First-principles data

HSE06 predicts that scandium at the yttrium position (Sc$_\text{Y}$) in cubic Y$_{2}$O$_{3}$ (charge +1, spin 1/2, on the Y site with 6 O at a mean 2.28 Å, about C1 symmetry, nucleus: Y with 6 O at 2.16 to 2.64 Å, 2.64 Å from the atom with the most spin) (remark: the isotropic part lacks core polarization) has an isotropic ⁸⁹Y hyperfine coupling a of 9.10 MHz and an axial ⁸⁹Y hyperfine coupling b (A∥ = a + 2b) of -1.74 MHz.